Sc4HfN4 (I4/m, No. 87) by r2SCAN meta-GGA => net magnetization 0.0 μB/atom
NaCuSe2 (Pnnm, No. 58) by r2SCAN meta-GGA => net magnetization 0.0 μB/atom